Computed values

1. Pb3Ge2S3Se2 in R3m, no. 160, at the lattice parameters of Pb3Sn2S3Se2: LDA (remark: doubtful: the cells may differ in a second way, such as a distortion that only some of them made, so their differences needn't come from the stated change) calculated direct band gap 0.351 eV
2. Ta2WO8 in Cm, no. 8: HSE06 calculated direct band gap 3.613 eV